Simulation summary

SrAl2ThO6 [I4/mmm] / r2SCAN meta-GGA / V/N: 11 Å³/atom
MoFe6Sb4 [I4mm] / r2SCAN meta-GGA / V/N: 18 Å³/atom
KNaAl2Te2S2 [P-1] / r2SCAN+rVV10 / V/N: 29 Å³/atom
W2AlC [P63/mmc] / r2SCAN meta-GGA / V/N: 13 Å³/atom
W9PbAs2 [P4/mmm] / r2SCAN meta-GGA / V/N: 17 Å³/atom
Ta3VSb12O32 [P1] / r2SCAN meta-GGA / V/N: 13 Å³/atom
Ga5O6N [P63mc] / r2SCAN+rVV10 / V/N: 12 Å³/atom
VMoO3 [R-3] / r2SCAN+U / V/N: 11 Å³/atom